Simulation summary

Formula  Case  Method  Remark  net atomic charge on the attacked As (Bader) [e]  net atomic charge of the leaving As from Bader analysis [e]  Bader charge q of the F from the incoming molecule [e]  Transferred-H Bader charge [e]
As<sub>2</sub>Se<sub>3</sub> (amorphous)  reaction As-As + HF → As-F + H-As of one molecule with one As-As bond, at one 2.52 Å bond picked as typical, with the attacked As bonded to 2 Se and 1 As, and the leaving As to 2 Se and 1 As at angles of 93° and 106° to the bond, at the transition state  r2SCAN+rVV10  a learned potential made the glass; the highest of 3 saddles; a higher saddle may lie on the way  0.56  0.39  -0.74  0.13